Task: estimate the r²SCAN result for the (100) face of Mg3NF3 (space group No. 221) (MgF2 termination above Mg2NF and, on the other side, Mg2NF termination above MgF2).
Answer: mean surface energy γ 0.90 J m⁻², occupied surface-state energy relative to the VBM 0.35 eV, E_CBM − E_SS (lowest unoccupied surface state) 0.82 eV and tensile surface stress averaged over both faces and all in-plane directions 2.4 N/m

Q: What does r²SCAN give for the (20-1) face of Nb15MoO41 (space group No. 5) (O (out of 4 O) termination above Nb, a half-occupied layer of O, Nb, 2 O and NbO and, on the other side, O termination above a half-occupied layer of O, Mo, Nb, 3 O (out of 4 O) and Nb)?
A: The mean surface energy γ is 0.82 J m⁻² and the tensile surface stress averaged over both faces and all in-plane directions is 2.8 N/m.

Q: What does r²SCAN give for the (11-20) face of TbPdIn (space group No. 189) (2 In termination above 3 Pd and, on the other side, In termination above 2 Tb)?
A: The mean surface energy γ is 1.29 J m⁻² and the tensile surface stress averaged over both faces and all in-plane directions is 1.0 N/m.

Task: estimate the r²SCAN result for the (01-12) face of Sc3HfAl8 (space group No. 160) (2 Sc termination above 2 Al and, on the other side, 6 Al termination above ScHf).
Answer: mean surface energy γ 1.46 J m⁻² and tensile surface stress averaged over both faces and all in-plane directions 1.6 N/m

Q: What does r²SCAN give for the (100) face of NbMnP (space group No. 62) (Nb termination above Nb and, on the other side, Mn termination above P)?
A: The mean surface energy γ is 2.26 J m⁻² and the tensile surface stress averaged over both faces and all in-plane directions is 1.3 N/m.

Q: What does r2SCAN+rVV10 give for the (010) face of Ca3MgTe4 (space group No. 65) (Ca2Te2 termination above CaMgTe2 and, on the other side, CaMgTe2 termination above Ca2Te2)?
A: The mean surface energy γ is 0.43 J m⁻² and the tensile surface stress averaged over both faces and all in-plane directions is 0.9 N/m.

Task: estimate the r²SCAN result for the (11-21) face of PrAuIn (space group No. 189) (2 Au termination above 2 Pr and, on the other side, AuIn termination above Pr).
Answer: mean surface energy γ 0.99 J m⁻² and tensile surface stress averaged over both faces and all in-plane directions 1.2 N/m

Q: What does r²SCAN give for the (101) face of NdCr4Al8 (space group No. 139) (Al termination above Al and Cr2Al2 and, on the other side, NdCr2Al2 termination above Al)?
A: The mean surface energy γ is 1.59 J m⁻² and the tensile surface stress averaged over both faces and all in-plane directions is 0.5 N/m.

Task: estimate the r2SCAN+rVV10 result for the (010) face of La6Bi5Te (space group No. 12) (La2Bi2 termination above La2Bi2 and, on the other side, La2BiTe termination above La2Bi2).
Answer: mean surface energy γ 1.06 J m⁻² and tensile surface stress averaged over both faces and all in-plane directions 0.8 N/m

Q: What does r²SCAN give for the (100) face of Y2Pt3CuSi4 (space group No. 115) (YPt2Si2 termination above YPtCuSi2 and, on the other side, YPtCuSi2 termination above YPt2Si2)?
A: The mean surface energy γ is 1.55 J m⁻² and the tensile surface stress averaged over both faces and all in-plane directions is 2.4 N/m.

Task: estimate the r²SCAN result for the (10-13) surface of BiTa7O19 (space group P-6c2) (ending in TaO over TaO3 and Ta2O2 and, on the other side, ending in TaO3 over Ta).
Answer: mean surface energy γ 1.46 J m⁻² and tensile surface stress averaged over both faces and all in-plane directions 0.8 N/m

Q: What does r²SCAN give for the (10-11) face of nowackiite (Cu6Zn3As4S12) (Zn (out of ZnS) termination above S (out of AsS) and Cu and, on the other side, Zn termination above As (out of AsS), S (out of ZnS) and AsS)?
A: The mean surface energy γ is 0.64 J m⁻² and the tensile surface stress averaged over both faces and all in-plane directions is 0.2 N/m.